DFT results

Crystal  Space group  System  Theory  Remark  Result
vacancy-ordered double perovskite Rb2WCl6  No. 225  -  rSCAN  doubtful  density of states N(E) averaged over approximately E_F ± 0.4 eV 0.778 states/eV per atom
Co3NiB2  Cmmm  -  r2SCAN meta-GGA  -  density of states N(E) averaged over approximately E_F ± 0.4 eV 0.670 states/eV per atom; spin polarization ratio near the Fermi energy -53.61 %; largest local spin magnetic moment μ_spin 1.516 Bohr magnetons
NbWSe3Te  No. 156  neutral O interstitial (O(i)), 24-atom cell  PBE+D3(BJ)  -  density of states N(E) averaged over approximately E_F ± 0.4 eV 0.275 states/eV per atom
In3NAs2  P3m1  C substituting for N, 1 in 4  PBE+D3  -  density of states N(E) averaged over approximately E_F ± 0.4 eV 0.153 states/eV per atom
Pt4Se5Te3  P3m1  Bi substituting for Se (site 3 of 5), 20% Bi  DFT-LDA  -  density of states N(E) averaged over approximately E_F ± 0.4 eV 0.355 states/eV per atom
ordered W0.5Mo0.5N  No. 194  neutral Mo on the W site (Mo(W)), 32-atom cell  DFT (PBEsol)  -  density of states N(E) averaged over approximately E_F ± 0.4 eV 0.404 states/eV per atom
PtNi3Al4  No. 12  -  DFT (PBE)  -  density of states N(E) averaged over approximately E_F ± 0.4 eV 0.398 states/eV per atom
ordered Hf0.5Ti0.5GeSi  No. 22  -  rev-vdW-DF2  -  density of states N(E) averaged over approximately E_F ± 0.4 eV 0.363 states/eV per atom
MoSi7C8  No. 160  C-site N (N(C)) (site 5 of 8), 4.17% N  DFT (PBEsol)  -  density of states N(E) averaged over approximately E_F ± 0.4 eV 0.160 states/eV per atom
WTi3Se5Te2S  No. 156  -  DFT (PBE)  -  density of states N(E) averaged over approximately E_F ± 0.4 eV 0.466 states/eV per atom
PtPdSi  No. 119  Si-site Ge (Ge(Si)), 1 in 8  DFT (PBEsol)  -  density of states N(E) averaged over approximately E_F ± 0.4 eV 0.428 states/eV per atom
Ta3Nb2Si2C3  No. 44  -  r2SCAN meta-GGA  -  density of states N(E) averaged over approximately E_F ± 0.4 eV 0.467 states/eV per atom
Li2CoNiO4  Imma  Cd substituting for Co, 1 in 4  vdW-DF-C09  -  density of states N(E) averaged over approximately E_F ± 0.4 eV 0.322 states/eV per atom; spin polarization ratio near the Fermi energy 52.21 %; net μ_spin per cell 3.011 Bohr magnetons; largest local spin magnetic moment μ_spin 0.581 Bohr magnetons
HfZrC2  R-3m  -  DFT-LDA  -  density of states N(E) averaged over approximately E_F ± 0.4 eV 0.142 states/eV per atom
Nb4C3N  No. 42  neutral N on the C site (N(C)) (site 1 of 2), 24-atom cell  DFT (PBE)  -  density of states N(E) averaged over approximately E_F ± 0.4 eV 0.614 states/eV per atom
VTaNbC3  No. 156  -  DFT (PBE)  -  density of states N(E) averaged over approximately E_F ± 0.4 eV 0.409 states/eV per atom
Sr2HfRuO6  No. 87  O-site Cl (Cl(O)) (6-fold site), 8.33% Cl  DFT (PBE)  -  density of states N(E) averaged over approximately E_F ± 0.4 eV 0.332 states/eV per atom; spin polarization ratio near the Fermi energy -71.84 %; net μ_spin per cell 2.999 Bohr magnetons; largest local spin magnetic moment μ_spin 1.276 Bohr magnetons
Y2BiO2  I4/mmm  neutral Y interstitial, 25-atom cell  r²SCAN+D3(BJ)-ATM  -  density of states N(E) averaged over approximately E_F ± 0.4 eV 0.165 states/eV per atom
ordered Hf0.5Ti0.5Te0.5Se1.5  -  nanosheet  AM05  doubtful  density of states N(E) averaged over approximately E_F ± 0.4 eV 0.274 states/eV per atom
IrCuAl4  No. 97  Al-site Ga (Ga(Al)), 1 in 16  DFT (PBEsol)  -  density of states N(E) averaged over approximately E_F ± 0.4 eV 0.407 states/eV per atom
ordered Ta0.25Nb0.75N  No. 187  Nb-site vanadium (site 2 of 2), 1 in 12  DFT (PBE)  -  density of states N(E) averaged over approximately E_F ± 0.4 eV 0.120 states/eV per atom
Zr3Ti2Si3  No. 193  Ti-site Hf (Hf(Ti)), 1 in 8  r2SCAN meta-GGA  -  density of states N(E) averaged over approximately E_F ± 0.4 eV 0.534 states/eV per atom
Ca3Ga8  No. 71  Ga-site Zn (Zn(Ga)) (site 2 of 4), 6.25% Zn  DFT (PBEsol)  -  density of states N(E) averaged over approximately E_F ± 0.4 eV 0.352 states/eV per atom
Cr5Te3S5  Cm  -  DFT (PBEsol)  -  density of states N(E) averaged over approximately E_F ± 0.4 eV 0.414 states/eV per atom; spin polarization ratio near the Fermi energy 48.64 %; largest local spin magnetic moment μ_spin 2.860 Bohr magnetons
V2TaMoSi4  Pmm2  Zr substituting for V (next to 6 Si, 4 Ta and 2 V), 12.5% Zr  DFT (PBE)  -  density of states N(E) averaged over approximately E_F ± 0.4 eV 0.615 states/eV per atom
white tin (Sn)  -  -  DFT-LDA  -  density of states N(E) averaged over approximately E_F ± 0.4 eV 0.456 states/eV per atom
pyrite-type PdAs2  -  -  DFT (PBE)  -  density of states N(E) averaged over approximately E_F ± 0.4 eV 0.275 states/eV per atom
TaWMo2S8  No. 25  neutral S on the Mo site (S(Mo)) (site 2 of 2), 24-atom cell  PBE+D3(BJ)  -  density of states N(E) averaged over approximately E_F ± 0.4 eV 0.369 states/eV per atom
TaNbMoSi6  No. 3  neutral vacant Nb site (Vac(Nb)), 36-atom cell  DFT-LDA  -  density of states N(E) averaged over approximately E_F ± 0.4 eV 0.305 states/eV per atom
Ba2SrSi6  P-1  neutral Sr vacancy, 36-atom cell  DFT (PBEsol)  -  density of states N(E) averaged over approximately E_F ± 0.4 eV 0.363 states/eV per atom
CrTi2ZrN4  No. 1  Ti-site Ru (Ru(Ti)) (site 2 of 2), 1 in 8  DFT (PBE)  -  density of states N(E) averaged over approximately E_F ± 0.4 eV 0.317 states/eV per atom; spin polarization ratio near the Fermi energy -30.48 %; net μ_spin per cell 4.215 Bohr magnetons; largest local spin magnetic moment μ_spin 2.010 Bohr magnetons
GeSiCSn  No. 160  neutral Ge on the Si site (Ge(Si)), under -2% of biaxial strain in the (0001) plane (on the ordered crystal's own axes), 28-atom cell  DFT (PBE)  -  density of states N(E) averaged over approximately E_F ± 0.4 eV 0.077 states/eV per atom